Simulation summary

Within rev-vdW-DF2//r2SCAN+rVV10, the reaction RuO4 → RuO3* + O* at a full inhibitor layer of 1-octanethiol (bound by OctSH → C8H17S* + ½ H2; 5.7 per nm²) on bare Ru(0001) (1.57 nm² cell) (remark: not checked against measurements; from a constrained structure, not a true saddle; the inhibitors move aside, over an unknown barrier; the top may be a constrained point on the way into the layer) is found to have a transition-state energy referenced to the reactants at infinite separation of 0.34 eV and a transition-state destabilization by the inhibitor (positive if raised), inhibited minus uninhibited surface at their respective best sites of 4.87 eV.
The reaction MoO2(acac)2 → C10H13MoO6* + H* (by C-H scission; MoO2(acac)2 = bis(acetylacetonato)dioxomolybdenum) at a full inhibitor layer of (dimethylamino)trimethylsilane (bound by SiMe3(NMe2) → SiC5H14N* + ½ H2; 2.0 per nm²), less one molecule per cell, on bare tungsten(110) (1.48 nm² cell) was studied in optB88-vdW//r2SCAN+rVV10 (remark: not checked against measurements), where its transition-state energy referenced to the reactants at infinite separation equals -4.39 eV, its ΔE‡ (from the adsorbed state) equals 0.31 eV, its transition-state destabilization by the inhibitor (positive if raised), inhibited minus uninhibited surface at their respective best sites equals 0.79 eV and its ΔE_rxn (separated reactants → adsorbed products) equals -5.20 eV.
The reaction Hf(NMe2)4 → Hf(NMe2)3* + NMe2* (Hf(NMe2)4 = tetrakis(dimethylamido)hafnium) at a full inhibitor layer of isopropanol (bound by iPrOH → C3H7O* + ½ H2; 3.4 per nm²) on bare Cu(111) (1.48 nm² cell) was studied in rev-vdW-DF2//r2SCAN+rVV10 (remark: not checked against measurements; from a constrained structure, not a true saddle; the inhibitors move aside, over an unknown barrier), where its transition-state energy referenced to the reactants at infinite separation equals 1.81 eV and its ΔE‡ (from the adsorbed state) equals 2.28 eV.
The reaction O-[C3H9Si]* + Y(MeCp)3 → O-Y(MeCp)2* + [C3H9Si]MeCp (Y(MeCp)3 = tris(methylcyclopentadienyl)yttrium) at a full inhibitor layer of (dimethylamino)trimethylsilane (bound by SiMe3(NMe2) + H* → SiC3H9* + C2H7N; 2.5 per nm²) on amorphous HfO2 surface bearing 6.7 OH groups per nm² (1.19 nm² cell) was studied in HSE06-D3(BJ)//r2SCAN+rVV10 (remark: not checked against measurements; from a constrained structure, not a true saddle; one patch of a glass that a learned potential made), where its transition-state energy referenced to the reactants at infinite separation equals 3.06 eV and its ΔE‡ (from the adsorbed state) equals 4.07 eV.